r2SCAN run on NbTaMg2N4 in P2/m finished: imaginary part of the interband dielectric function at 0.5 eV = 3.6, imaginary part of the interband dielectric function at 0.75 eV = 0.86, imaginary part of the interband dielectric function at 1 eV = 0.43, imaginary part of the interband dielectric function at 1.25 eV = 0.35, imaginary part of the interband dielectric function at 1.5 eV = 0.39, imaginary part of the interband dielectric function at 2 eV = 0.39